Simulation summary

| formula | case | method | remark | result |
|---|---|---|---|---|
| free pair of neutral osmium atoms | lowest electronic state found, unrestricted calculation | scalar-relativistic r2SCAN | - | S² expectation value at an internuclear distance of 1.6 Å 2.01; S² expectation value at an internuclear distance of 1.8 Å 2.02; S² expectation value at an internuclear distance of 2 Å 6.05 |
| amorphous oxide with a metal composition of In:Ga:Zn = 3:1:1 | O atom (bonded to 3 In and 1 Zn; 2.85 Å from the defect) at interstitial H (charge -1; as H on metal; nearest metals Ga at 1.7 Å, In at 1.8 Å, Zn at 2.7 Å, In at 3.2 Å and In at 3.3 Å) | r2SCAN | such values missed their lab check; a learned potential made the glass; usually not the lowest form at this charge | oxygen-17 quadrupolar coupling C_Q -1.55 MHz; η_Q 0.54 |
| wurtzite-type Al₀.₆₇Sc₀.₃₃N containing Hf at 12.5% of cation sites and charge-balancing cation vacancies at 4.17% of cation sites | σ = 0, monodomain, single SQS configuration, Al₂₄Sc₁₆Hf₆N₄₈ | HSE06 | not checked against measurements | piezoelectric constant e31 -0.72 C/m2; piezoelectric constant e15 -0.10 C/m2; piezoelectric modulus e31,f of a laterally clamped film -3.47 C/m2 |
| an isolated pair of neutral K and Sn atoms | lowest electronic state found, relative to the separate atoms | scalar-relativistic PBE0 | not checked against measurements | pair interaction energy at an interatomic distance of 2 Å 4.407 eV; pair interaction energy at an interatomic distance of 2.2 Å 2.004 eV; pair interaction energy at an interatomic distance of 2.4 Å 0.377 eV; pair interaction energy at an interatomic distance of 2.6 Å -0.566 eV; pair interaction energy at an interatomic distance of 2.8 Å -1.076 eV |